Computed values

At the BEEF-vdW level, monoclinic Co4Pt4Ni5Rh (Pm) (remark: doubtful: it includes the strain energy of another functional's geometry) shows an E_form of 0.1 eV/atom.

According to r2SCAN+SOC, HfTaNb (P3m1) (remark: doubtful: it includes the strain energy of another functional's geometry) has an E_form of 0.1 eV/atom.